Simulation summary

clean MgO(100) with adsorbed HBr, coverage 0.71 per nm², intact
functional: r²SCAN+rVV10
remark: at best metastable, as a reacted form is lower in r2SCAN+rVV10
shortest nonbonded distance from adsorbate Br to surface Mg: 3.56 Å
largest change in Br-H bond length on adsorption: 0.015 Å